Calculations on BaOsTeO6 (P312, No. 149) with DFT-HSE06 yield a calculated gap between filled and empty levels of 1.461 eV and a largest spin moment on one atom of 1.581 μB.

Calculations on Ga3Bi(10-10) (P6_3/mmc, No. 194) (film thickness 17.1 Å) with DFT-r2SCAN (remark: doubtful) yield a density of states within about 0.2 eV of the Fermi level of 0.350 states/eV per atom.

Calculations on Hf2TiAl3(10-10) (P6_3/mmc, No. 194) (film thickness 13.9 Å) with DFT-PBEsol yield a density of states within about 0.2 eV of the Fermi level of 0.971 states/eV per atom.

With r²SCAN-L, we obtain for neutral N(i) in Pd12CuSn6 (R-3, No. 148) (supercell size: 38 atoms) a density of states within about 0.4 eV of the Fermi level of 0.363 states/eV per atom.

With PBEsol+DMFT, we obtain for neutral v(In) in TiVInC (P6_3mc, No. 186) (supercell size: 32 atoms) a largest lasting moment of a d shell in the paramagnet of 0.382 μB and a largest instantaneous moment of a d shell of 1.864 μB.

Calculations on neutral Mn(i) in InMnVF6 (P312, No. 149) (27-atom supercell, referenced to the pure elements) with mBEEF (remark: doubtful: it includes the strain energy of another functional's geometry) yield a formation energy of 0.3 eV.

Calculations on neutral N(i) in Mn4GeS8 (R-3m, No. 166) (26-atom supercell, referenced to the pure elements) with DFT-r2SCAN yield a formation energy of 2.7 eV.

Calculations on LaYS3(100) (P2_1/m, No. 11) (film thickness 15.6 Å) with DFT-HSE06 yield a calculated smallest direct gap of 1.968 eV.

With SCAN0, we obtain for Ba3Sr3Ta2N6 (Pm, No. 6) (remark: doubtful: it includes the strain energy of another functional's geometry) an energy of mixing from Sr3TaN3 and Ba3TaN3 in the Cmcm structure of 19.24 meV/atom.

Calculations on NaC(010) (Immm, No. 71) (film thickness 13.5 Å) with DFT-r2SCAN yield an ionization energy of 5.4 eV.

Calculations on Zr(Y) in Y2MnIr4Si3 (P-4m2, No. 115) (substitution level 1/8) with DFT-r2SCAN (remark: not the ground state) yield a substitution energy of 0.8 eV.

With DFT-PBEsol, we obtain for N(O) (next to 1 W) in WO3 (P6_3/mcm, No. 193) (substitution level 1/18) a substitution energy of 4.9 eV.

Calculations on Lu2O3(0001) (R-3c, No. 167) (film thickness 9.8 Å) with DFT-r2SCAN yield a surface energy of 1.8 J/m2.

With DFT-HSE06, we obtain for a neutral Ca interstitial in Ba3CaRu2O9 (P63/mmc) (30-atom cell) (remark: not the ground state; doubtful: a missing or small moment may come from starting with too little spin, or none) a calculated widest gap near the Fermi level of 1.716 eV, a calculated gap between filled and empty levels of 1.716 eV, a net spin moment of the cell of 6 μB and a largest spin moment on one atom of 1.477 μB.

Calculations on neutral V(Hg) in CdHg2S3 (C2, No. 5) (supercell size: 24 atoms) with HSE06+D3(BJ) yield a calculated widest gap near the Fermi level of 2.050 eV and a calculated gap between filled and empty levels of 2.050 eV.

Calculations on VS2N3Cl2 (P-1) with HSE06+D3 yield a calculated band gap of 1.8 eV.

Calculations on LiBSe2 (I-42d, No. 122) with MACE-MPA-0 (machine-learned potential) yield a formation energy of -0.6 eV/atom.

With AM05, we obtain for Ti3Cu4Si2(10-10) (P-62m, No. 189) (film thickness 20.9 Å) a work function of 3.3 eV.

With SCAN+rVV10, we obtain for Sn(Ta) in rhombohedral double perovskite Ba2BiTaO6 (substitution level 1/4) a calculated gap between filled and empty levels of 0.000 eV.

Calculations on Ti2Se3 (R-3c, No. 167) with r²SCAN+SOC yield a density of states within about 0.2 eV of the Fermi level of 0.593 states/eV per atom.

Calculations on neutral V(B) in La5B2N4O2 (P-1, No. 2) (supercell size: 26 atoms) with DFT-HSE06 yield a density of states within about 0.4 eV of the Fermi level of 0.138 states/eV per atom.

With DFT-HSE06, we obtain for Nb(Mo) in beta-Mn-type Mo3Al2C (substitution level 1/12) (remark: doubtful: the cells may differ in a second way, such as a distortion that only some of them made, so their differences needn't come from the stated change) a substitution energy of -1.0 eV.

As measured, undoped InGaO3 (β-Ga2O3 type, C2/m) has a band gap of 3.3 eV (approximate). With DFT-HSE06, we obtain for Ru(In) in InGaO3 II (substitution level 1/6) (remark: doubtful: the moment doesn't fit the electron count, so bands are partly filled on this k-mesh) a calculated widest gap near the Fermi level of 0.910 eV, a calculated gap between filled and empty levels of 0.000 eV, a net spin moment of the cell of 1.5 μB and a largest spin moment on one atom of 0.944 μB.

Calculations on Ag3SiTe4(100) (I-42m, No. 121) (film thickness 6.2 Å) with DFT-HSE06 yield a work function of 5.2 eV.

Calculations on WMoS2Se2 (Pmc21) with r²SCAN+D3(BJ) yield a volume of 19 Å³/atom.

Calculations on CaLa4Te5 (I4/mmm) with DFT-HSE06 yield a density of states within about 0.4 eV of the Fermi level of 0.455 states/eV per atom.

With PET-OMAD-S (machine-learned potential), we obtain for Br(Te) (site 8 of 8) in TiHf2NbTe8 (P1, No. 1) (substitution level 1/16) (remark: doubtful: it includes the strain energy of another functional's geometry) a substitution energy of -0.6 eV.

Calculations on neutral V(Se) in CuIn2S2Se2 (C2, No. 5) (supercell size: 35 atoms) with HSE03 yield a density of states within about 0.4 eV of the Fermi level of 0.461 states/eV per atom.

Calculations on the (11-20) surface of RbLiGeF6 (P312) (10.4 Å film) with DFT-HSE06 yield a calculated band gap of 5.7 eV.

Calculations on Sc3Pt3CuGe2(10-10) (P-62m, No. 189) (film thickness 5.7 Å) with DFT-PBEsol yield a density of states within about 0.2 eV of the Fermi level of 0.758 states/eV per atom.

With DFT-PBEsol, we obtain for Si substituting for Cu (site 2 of 2) in Cu3SbSe4 (I-42m) (1 in 24) a substitution energy of 0.3 eV.

With DFT-PBEsol, we obtain for HfW4O12 (I4/mmm, No. 139) a density of states within about 0.4 eV of the Fermi level of 0.282 states/eV per atom.